DFT results

missing oxygen atom near the interface of o-Hf0.5Zr0.5O2(100) on a-SiO2, 0.7 Å from interface 1, on the orthorhombic Hf0.5Zr0.5O2 side
functional: HISS
remark: one site in one model; a metastable level in HSE06; the defect moves or rebonds away from this site; the same calculation in HSE06 missed its lab check
E(+2/+1) − E_v, orthorhombic Hf0.5Zr0.5O2: 5.62 eV